Ru4SeS7 (#148); the study of doping limits (r2SCAN, against HSE06's band edges); n-type doping limit below the conduction-band bottom -1.34 eV; p-type doping limit above the valence-band top -0.22 eV